| compound | symmetry | system | method | remark | result |
|---|---|---|---|---|---|
| Mn-doped zinc-blende ZnO (16.7% of cations replaced) | - | 0 GPa, Zn$_{40}$Mn$_8$O$_{48}$ quasirandom supercell, single configuration | r2SCAN meta-GGA | not checked against measurements; an electronic state is unsure | a-axis lattice parameter 4.582 Å |
| 3C-GaP | - | Cu-on-Ga substitution (Cu$_\text{Ga}$), spin magnetic moments of 1 and 0 μB in charge states -1 and -2, respectively | HISS | such barriers missed their lab check, and real ones can be far lower | hole capture barrier from Marcus theory (initial charge state -2) 1.02 eV |
| In-Ga-Zn oxide (amorphous, 5:1:6 metal atomic ratio) | - | O atom (bonded to 2 In and 2 Zn; 2.83 Å from the defect) at interstitial H (charge -1; as H on metal; nearest metals Zn at 1.7 Å, Zn at 1.8 Å, Zn at 2.9 Å, Zn at 2.9 Å and In at 3.1 Å) | r2SCAN meta-GGA | not checked against measurements; a learned potential made the glass; usually not the lowest form at this charge; without the cell's charged background, about 0.2 eV higher per unit of positive charge; with the core hole its sign may differ | O 1s binding energy shift in the initial-state approximation, relative to the O mean in the pristine film 0.01 eV; defect-induced initial-state shift in the O 1s binding energy of the same atom -0.04 eV |
| GaAs | F-43m | interstitial Li at the Ga core of the 30° Shockley partial, Burgers vector 1/6⟨112⟩, line along ⟨110⟩, glide plane (111), core structure: glide set, with its core atoms paired along the line, one defect per 16.0 Å of line | r2SCAN meta-GGA | - | nearest-neighbor distance of Li at the dislocation core, charge state +1 2.81 Å; Löwdin charge on Li at the dislocation core in charge state +1 0.78 e; distance from the dislocation core center to the most stable site, q = +1 0.9 Å; excess Voronoi volume of its most stable site in the clean dislocation core, for charge state +1 2.7 % |
| pristine Ir(111) | - | surface Ir atom (bonded to 9 Ir, and to 2 C of the adsorbate; 0.2 Å above the adsorbate-free surface's top heavy atom) beside intact adsorbed (1,3-cyclohexadiene)(methylcyclopentadienyl)iridium, at a coverage of 0.98/nm² | r²SCAN+rVV10 | partly dissociated, with a bond stretched by over 18% | minimum bond distance r$_{min}$(Ir–Ir) 2.69 Å; d$_{max}$(Ir–Ir) 2.86 Å; shortest surface–adsorbate Ir–C distance 2.20 Å; maximum bond length r$_{max}$(Ir–C_ads) 2.21 Å |
| Si(100)-(2×1):H,OH with one of each on every dimer and all OH along the same edge of the row | - | C atom (in a molecule with no bond to the surface; bonded to H and 2 C; one of 5 alike) of intact adsorbed benzaldehyde, at a coverage of 0.85/nm² | r²SCAN ΔSCF on r²SCAN+rVV10 geometries | not checked against measurements; the surface is metastable, as it has a lower form; at best metastable, as a reacted form is lower; less sure, as electrons probably drifted into a level that the hole pulls down | core-level C 1s binding-energy shift (relative to C bonded to H and 2 C in gaseous benzaldehyde, a mean over 5 such atoms) -0.72 eV; final-state (screening) part of the C 1s shift (relative to C bonded to H and 2 C in gaseous benzaldehyde, a mean over 5 such atoms) -1.21 eV |
| reaction Cu(P(CH3)3)(acac)* → Cu(CH3C(O)CHC(CH2)O)(P(CH3)3)* + H* on Al-terminated θ-CuAl2(001) precovered with 21.9 Cu per nm² | - | 1.83 nm² cell, acac: acetylacetonate | RPBE//rev-vdW-DF2 | the surface itself rearranges; counts from the reactant's rearranged layer; the top may be too high, as its layer is in a higher form than the reactant's; the layer is metastable; the clean surface was searched harder than the layer; it binds differently on the clean surface | change in transition-state energy from the clean surface, with both energies relative to the gas 0.83 eV |
| 4H-SiC | - | O–vacancy complex (O$_\text{i}$–V$_\text{Si}$), Si_h site, net magnetic moment 1 μB when the charge is +1 and 0 μB when it is 0 | r²SCAN + one-dimensional multiphonon theory with HSE06 coupling | the same atoms are lower as another defect; the spin is unsure; may be a broken-symmetry spin state; the carrier changes its orbital on the way; such values missed their lab check badly, and real capture can be far faster | direct multiphonon hole capture cross-section at room temperature, charge state 0 2.6e-15 cm² |
| HCHO* → HCO* + H* on Ru(0001) with 3.1 Me-amd per nm² | - | 1.59 nm² cell, Me-amd: N,N'-dimethylacetamidinate | optB88-vdW//rev-vdW-DF2 | not checked against measurements; an adsorbed state may be short-lived | reaction energy for separately adsorbed reactants and products -0.32 eV |
| glassy LaAlO$_3$ | - | reaction La-O + H2 → La-H + H-O of one molecule with one La-O bond, one representative site: d(La–O) = 2.68 Å, attacked La neighbors 6 O, leaving O neighbors 1 Al + 3 La, ∠La–O–X = 92°, 100°, 141° from this bond | r²SCAN+rVV10 | barely checked against measurements; a learned potential made the glass; other bonds change too; probably about 0.2 eV too low, to judge by coupled cluster on molecules; the search is unsure in glasses with a metal; the attacked bond doesn't fully break | TS energy (relative to the isolated molecule and bare glass) 1.99 eV; transition-state energy above the molecule's lowest state beside the bond 1.12 eV |
| a shorted capacitor of polar (Pca21) Hf0.5Zr0.5O2 (001) between Ta-ended TaN(111) electrodes | - | 8 cation planes thick, ordered alloy, rock-salt TaN strained to fit the film, abrupt single-domain model, polarization counted from cubic fluorite, with 1/2 N added for each outermost cation at its top interface, polarized away from the top interface | PBEsol on r²SCAN+rVV10 geometries | not checked against measurements; an electrode reconstructed | internal electric field along the film normal (positive along the polarization) 4.1 MV/cm |
| reaction of HCl with AlCl₂(H₂O)–SbH₂ (model compound for AlSb) that cleaves the Al–Sb linkage in aqueous solution | - | 3 additional explicit water molecules, 1 M preassociated etchant, direct pathway without adduct formation | LC-ωPBE-D3(BJ)/SMD//B3LYP-D4 | this method missed its lab check; includes the metal's uptake of water; the metal may hold too few waters | relative Gibbs energy of the pre-reactive complex (25 °C, separated reactants as zero) 4.2 kJ mol⁻¹; relative Gibbs free energy of transition state 1 (H transfer, 25 °C, separated reactants = 0) 29.8 kJ mol⁻¹; G$_{rel}$ of the intermediate (bond retained, no new ligand but H₂O on the metal, T = 25 °C, isolated reactants as zero) -69.5 kJ mol⁻¹; ΔG of TS2 relative to the separated reactants (Al–Cl formation and Al–Sb cleavage, 25 °C) -12.8 kJ mol⁻¹; product-complex free energy at 25 °C, referenced to the free reactants -89.3 kJ mol⁻¹ |
| a bilayer of GaSe-type GaInS2 (S-In-Ga-S from the bottom) on SnS2 in AbC CbbC stacking | - | sites lettered from the bottom, anions in capitals, strained to a common lattice | r²SCAN+rVV10 | not checked against measurements | energy relative to AbC AccA stacking 71.16 meV per unit cell; perpendicular distance between facing atomic planes of neighbouring layers 3.743 Å; electrostatic potential difference (vacuum above minus vacuum below) 414.3 mV |
| a-InGaO (In:Ga = 1:2) | - | O atom (bonded to 4 In; 2.41 Å from the defect) at interstitial H (charge -1; as H on metal; nearest metals Ga at 1.8 Å, In at 2.0 Å, In at 2.7 Å, Ga at 3.2 Å and In at 3.4 Å) | HSE06 on r²SCAN geometries | such values missed their lab check; a learned potential made the glass; usually not the lowest form at this charge; the sign means little, as η is near 1 | C_Q (e²qQ/h) of ¹⁷O -2.28 MHz |
| interstitial H near the SiO$_2$/Si(001) interface | - | 0.5 Å on the Si side of interface 1, coordinated by 2 Si at charge +1 and by 1 Si at charge -1 | r2SCAN meta-GGA | one site in one model; its depth differs with its charge; the same calculation in HSE06 missed its lab check | defect level (+1/0) above E$_V$ of silicon 0.50 eV; defect level (0/-1) above E$_V$ of silicon 0.66 eV |
| interstitial Rh in amorphous Ta$_2$O$_5$ | - | charge +1, Fermi level at the gap centre, ⟨lowest-energy site⟩ averaged over the simulation cells | r2SCAN meta-GGA | not checked against measurements; a learned potential made the glass | solution energy relative to bulk Rh 1.38 eV; solution energy with a gas-phase Rh atom as reference -4.03 eV |
| homogeneous gas-phase protolytic reaction between Si(NH$_2$)$_3$(OCH$_3$) and NH$_3$ producing Si(NH$_2$)$_4$ and CH$_3$OH | - | - | ωB97X-D3(BJ) | - | reaction entropy ΔS$_r$ (298 K, 1 bar) -10.9 J/(mol K); ΔZPVE from reactants to products 3.7 kJ mol⁻¹ |
| α-cristobalite SiO$_2$(101) surface with 4.9 single silanol groups/nm² | - | reaction O-SiH2(NEt2)* + NH2 → O-SiH2(NEtCHMe)* + NH3 (hydrogen abstraction by a radical; following O-H* + SiH2(NEt2)2 → O-SiH2(NEt2)* + HNEt2; the grafted Si is bonded to one O of the surface), computational cell spanning 1.63 nm^2 | HSE06-D3(BJ)//r²SCAN+rVV10 with a ωB97M-V cluster correction | not checked against measurements; depends by tenths of an eV on whether the radical is hydrogen-bonded; depends on whether the radical takes a hydrogen bond | barrier height ΔE‡ referenced to the adsorbed reactant state 0.62 eV |
| Ge(110), with one H on each top Ge atom, after adsorbing 4.4 O per nm² | - | reaction H2O(g) → O(surface) + H2(g), 1.36 nm² cell | RPBE//r²SCAN+rVV10 | r2SCAN+rVV10 missed its lab check on metals | integral reaction energy at this coverage, averaged from zero coverage -0.05 eV |
| gaseous GaH2(PH3) | - | name: dihydrido(phosphine)gallium | G0W0@ωB97X-D3(BJ)//ωB97X-D3(BJ) | not checked against measurements | electron binding energy of occupied level 7, numbered downward from the highest with degenerate levels taken together 15.0 eV; electron binding energy of occupied level 8, numbered downward from the highest with degenerate levels taken together 15.1 eV; electron binding energy of occupied level 9, numbered downward from the highest with degenerate levels taken together 22.1 eV; electron binding energy of occupied level 10, numbered downward from the highest with degenerate levels taken together 25.2 eV |
| bond scission H$_2$O(a) → OH(a) + H(a) on Mo(110) with an ethylbenzene adlayer of 1.7 molecules/nm² | - | 1.75 nm² cell, PhEt: ethylbenzene | r²SCAN+rVV10//rev-vdW-DF2 | not checked against measurements; the search may have missed a lower arrangement of the layer | reaction energy for separately adsorbed reactants and products -1.52 eV |
| pristine GaN (10-10) facet | - | Ti atom (bonded to 4 Cl, and to 2 N of the surface) of intact adsorbed TiCl4, at a coverage of 1.01/nm² | r²SCAN ΔSCF on r²SCAN+rVV10 geometries | not checked against measurements; partly dissociated, with a bond stretched by over 18%; less sure for a transition metal in a compound | Ti 2p3/2 initial-state shift vs. Ti bound to 4 Cl in TiCl$_4$(g) -0.28 eV |
| amorphous In-Ga-Zn oxide (In:Ga:Zn = 2:3:1) | - | Ga atom (bonded to 4 O at 1.80 to 1.93 Å), defect-free, quenched sample 6 | LAK on r²SCAN geometries | such values missed their lab check; a learned potential made the glass | nuclear quadrupole coupling constant C_Q of ⁷¹Ga 29.0 MHz |
| Ti2N | P42/mnm | I trapped at a vacancy of N, I next to 8 Ti and 3 N, host Ti displaced off the lattice sites | PBEsol on rescaled r²SCAN geometries | not checked against measurements; the lowest interstitial has a host atom off its site, which may take a high barrier to reach; in the undisturbed crystal it would dissolve less, bind to vacancies more strongly and perhaps move faster; the small cell strains the interstitial, raising its energy | E$_b$ of interstitial I to the vacancy (no ZPE, E$_b$ > 0 for attraction) 1.32 eV; E$_b$(I–vacancy) for interstitial I (positive = bound, incl. r²SCAN ZPE) 1.32 eV |